ωB97M-V/SMD//B3LYP-D4 predicts that the Si(OH)3(OSi(OH)3) → Si(OH)3(OS(O)2(OH)) step in water (H2SO4 consumed, Si(OH)4 produced) (purely implicit solvation in pure water, undissociated molecules at 1 M) (remark: checked against only a few measurements) has a free energy of reaction ΔGr (T = 25 °C) of 14.4 kJ mol⁻¹ and a ΔE_rxn (electronic) of 15.1 kJ mol⁻¹.

r2SCAN-D4/SMD//B3LYP-D4 predicts that the reaction H2O + Si(GeH3)3(OSiH3) → Si(OH)(GeH3)2(OSiH3) + GeH4 in aqueous solution (purely implicit solvation in pure water, undissociated molecules at 1 M) (remark: checked against only a few measurements) has a free energy of reaction ΔGr (T = 25 °C) of -81.2 kJ mol⁻¹.